First-principles data

| Formula | Space group | System | Functional | Remark | Result |
|---|---|---|---|---|---|
| SiN(C(CH3)(NCH3))(CH3) adsorbed on Si-terminated IrSi(011) (axes b < a < c) | - | - | optB88-vdW//rev-vdW-DF2 | the same calculation in rev-vdW-DF2 missed its lab check | formation energy referenced to gas-phase CH4, NH3, SiH4 and H2 1.41 eV |
| trigonal YOF | - | point defect S_F, in the growth that favours it most, with chemical potentials relative to the elements of -0.01 eV for S and -3.85 eV for F | r2SCAN with HSE06 band edges | an unsure finite-size correction; not checked against measurements | formation energy at the VBM for charge state +5 -6.46 eV; formation energy at the VBM for charge state +4 -3.80 eV; formation energy at the VBM for charge state +3 -2.47 eV |
| hydroxylated monoclinic HfO2(-111), with 2.3 terminal OH and 2.3 bridging OH per nm² | - | reaction O-Hf(NMe2)3* + H2O → O-Hf(NMe2)2(OH)* + HNMe2 (co-reactant's ligand exchange; following O-H* + Hf(NMe2)4 → O-Hf(NMe2)3* + HNMe2; the grafted Hf is bonded to two O of the surface), 1.31 nm² cell | RPBE//r2SCAN+rVV10 | not checked against measurements | pre-reaction adsorption energy, negative when bound -0.61 eV; reaction energy from separated reactants to separated products -0.91 eV; energy change from separated reactants to products still adsorbed on the surface -0.84 eV; energy needed to release the adsorbed product into the gas phase -0.07 eV |
| the reaction CH3CH* + O* → CH3C* + OH* on Mo(110) | - | - | RPBE//rev-vdW-DF2 | not checked against measurements | energy change of the surface reaction, each species adsorbed on its own 0.26 eV |
| Ru(0001), with a quarter layer of O in hcp hollows (2×2) | - | surface O atom (bonded to Ru, and to Si of the adsorbate; 0.8 Å above the adsorbate-free surface's top heavy atom) beside reacted SiH2(NMe2)2 (split into C4H12N2Si (on O and Ru) and 2 × H (on Ru)), coverage 0.99 per nm² | r2SCAN+rVV10 | other products may be lower | r(O-Ru) 2.02 Å; O–Si(ads) bond length 1.62 Å |
| (111)-oriented rock-salt MgO/BeO superlattice | - | 4 and 2 cation planes in turn, stress-free, space group P1, pseudocubic axes a ≤ b ≤ c | PBEsol on r2SCAN+rVV10 geometries | not checked against measurements; the rock-salt cell is partly reconstructed; functionals give different space groups | mean Born effective charge Z*aa of Mg 1.98 e; mean Born effective charge Z*bb of Mg 1.97 e; average dynamical effective charge of magnesium in the c direction 2.00 e; mean Born effective charge Z*aa of Be 1.76 e; mean Born effective charge Z*bb of Be 1.76 e; average dynamical effective charge of beryllium in the c direction 1.82 e |
| Ca/Si co-substituted wurtzite AlN with cation-site fractions of 8.33% Ca and 8.33% Si | - | (0001) film at -3% biaxial strain, one quasi-random Al40Ca4Si4N48 cell | r2SCAN+rVV10 | not checked against measurements | ε⊥^S (static, E ⊥ c) 7.97; static k value along c at fixed strain 9.57 |
| aqueous cleavage of the B-N bond of B(OH)2-NHBH2 (a cluster model of boron nitride) by HF with H3O⁺ | - | 3 further explicit waters, etchant at 1 mol/L, its parts already together, associative path | ωB97M-V/SMD//B3LYP-D4 | this method missed its lab check | activation free energy at 25 °C (largest rise from the reactants or any earlier minimum) 59.5 kJ mol⁻¹; log₁₀(k_TST/s⁻¹) per bond (25 °C, [preassociated etchant] = 1 M) 2.4 |
| a-In–Ga–Zn–O with cation ratio In:Ga:Zn = 2:1:1 | - | O atom (bonded to 4 In; 3.68 Å from the defect) at an O vacancy (charge 0; the missing O was bonded to 3 In and 1 Ga; nearest metals In at 1.8 Å, Ga at 1.9 Å, In at 2.6 Å, In at 3.4 Å and In at 3.6 Å) | r²SCAN | not checked against measurements; a learned potential made the glass; with the core hole its sign may differ | ΔEB(O 1s, initial state) with respect to the pristine-film O average -0.13 eV; initial-state chemical shift of the O 1s XPS binding energy from the same atom's defect-free value -0.08 eV |
| bulk Cu | Fm-3m | etch reaction Cu(s) + 2 HCl(g) + TMEDA(g) → CuCl2(TMEDA)(g) + H2(g) (TMEDA = tetramethylethylenediamine) | r2SCAN+rVV10 | - | overall ΔE per removed atom -0.52 eV |
| first intermediate in HF-induced Ge–O bond rupture in water for a GeF3–OGe(OH)3 cluster representing GeO2 | - | 3 further explicit waters, etchant at 1 mol/L, associative path; at this point: adduct | B3LYP-D4/C-PCM | - | germanium–oxygen separation along the bond to the leaving group 1.775 Å |
| monoclinic ZrO2 | - | Cl_O-V_O complex, charge +3, on the O site with 3 Zr at 2.05 to 2.16 Å, atom: Cl with 4 Zr at 2.51 to 2.86 Å and 6 O at 2.64 to 3.11 Å, part of the defect | r²SCAN | - | ground-state q_Bader(Cl) -0.71 e |
| pristine rhodium (111) substrate | - | O atom (in CO; bonded to C) of the adsorbed product of the step W(CO)5* → W(CO)4* + CO* (earlier: W(CO)6 dissociates at its bond to CO), coverage 1.01 per nm² | RPBE ΔSCF on r2SCAN+rVV10 geometries | its lab check passed, but had no case like this; the product may have lower forms | BE(O 1s) relative to the Fermi edge with single-line experimental calibration 530.37 eV |
| InGaZnO4 in a low-density amorphous state at 5.53 g/cm³ | - | H atom (neighbours In at 1.88 Å (which has 4 O), In at 1.92 Å (5 O), In at 2.45 Å (4 O); nearest O at 2.34 and 2.46 Å) at an O vacancy holding two H (charge 0; as two H on metals; the missing O was bonded to 4 In; nearest metals In at 2.1 Å, In at 2.3 Å, In at 2.3 Å, In at 2.5 Å and Zn at 3.5 Å) | r²SCAN | such values missed their lab check, which had only other elements; a learned potential made the glass; the structure isn't a minimum in HSE06 | ²H quadrupolar coupling constant (C_Q) 0.039 MHz; asymmetry parameter of the nuclear quadrupole interaction 0.45 |
| hexagonal In1 Nb1 S2 | P-6m2 | r2SCAN structure | LAK + Boltzmann transport with a constant relaxation time | the same calculation in r2SCAN missed its lab check on Hall coefficients for a constant mean free path | low-field ordinary Hall constant at 295 K for a field applied along the a direction (positive if hole-like) 0.806 ×10⁻¹⁰ m³/C; ordinary weak-field Hall coefficient at 295 K with the field along the c axis (negative for electron-like carriers) 0.081 ×10⁻¹⁰ m³/C; low-field ordinary Hall constant at 295 K, averaged over field directions (positive if hole-like) 0.565 ×10⁻¹⁰ m³/C |
| a-InGaO (In:Ga = 1:1) | - | O atom (neighbours Ga at 1.83 Å (which has 4 O), In at 2.15 Å (6 O), In at 2.17 Å (6 O)), defect-free, quenched sample 3, 1 eV broadening, energy scale calibrated to ZnO's measured peak | r2SCAN with half a core hole | not checked against measurements; a learned potential made the glass | O K-edge absorption cross section at the 1st of 2 peaks 1.15 Mb; O K-edge absorption cross section at the 2nd of 2 peaks 0.67 Mb |
| wurtzite AlN containing 4.17 at.% gadolinium relative to total cations | - | stress-free, one quasi-random Al46Gd2N48 cell | LDA | the same calculation in r2SCAN+rVV10 missed its lab check | ε∞,⊥ 4.65; ion-clamped dielectric constant parallel to c 4.84 |
| amorphous Ga2O3 | - | O atom (bonded to 3 Ga at 1.85 to 2.25 Å), defect-free, quenched sample 1 | r2SCAN with semicore states | such values missed their lab check; a learned potential made the glass | oxygen-17 quadrupolar coupling C_Q 5.03 MHz |
| TiN(111) with 1 ML O on the next N sites, H on 1/3 of the O, and adsorbed MoOCl4 | - | coverage 1.08 per nm², intact | rev-vdW-DF2 | not checked against measurements; an idealized termination; a bond of the surface opens | E_ads (negative for stable adsorption) -1.42 eV |
| loss of Cl⁻ from AlClBr on gas-phase electron attachment to leave neutral AlBr | - | - | r2SCAN-D4//ωB97X-D3(BJ) | not checked against measurements | 0 K thermochemical limit for the reaction -0.22 eV |
| zinc-blende AlAs | - | point defect O_i, charge -2, no free-carrier scattering, 1e20 defects/cm³ | PBEsol (partly with r2SCAN force constants) + T-matrix and Boltzmann transport | the same calculation in r2SCAN missed its lab check on dopants that give free carriers; the defect's scattering is probably a little low | lattice thermal conductivity at 300 K with defect scattering from force-constant changes only (defect mass neglected) 29.5 W/m·K |
| w-AlN | - | point defect Ni_i, charge +2, 2 unpaired electrons, no free-carrier scattering, averaged over directions | PBEsol (partly with r2SCAN force constants) + T-matrix and Boltzmann transport | the same calculation in r2SCAN missed its lab check on dopants that give free carriers; the defect's scattering is probably a little low; leaves out scattering by the defect's spin or reorientation | defect concentration nd that lowers κL by 10% at 300 K 5.4e+18 cm⁻³; defect concentration nd that lowers κL by 50% at 300 K 7.3e+19 cm⁻³ |
| gas-phase reaction ZnBr2 + NH3 → ZnBr(NH2) + HBr | - | - | ωB97M-V//PBE0-D3(BJ) | not checked against measurements | molar enthalpy of reaction, Δ_rH_m, at 298 K 118.8 kJ mol⁻¹; reaction Gibbs free energy at 298 K and 1 bar 114 kJ mol⁻¹; reaction Gibbs free energy at 500 K and 1 bar 109 kJ mol⁻¹; reaction Gibbs free energy at 700 K and 1 bar 103 kJ mol⁻¹ |
| the gas-phase dissociation RuCl2Br → RuClBr + Cl | - | - | PBE0-D3(BJ)//ωB97X-D3(BJ) | not checked against measurements | ΔE_diss(0 K) 2.53 eV |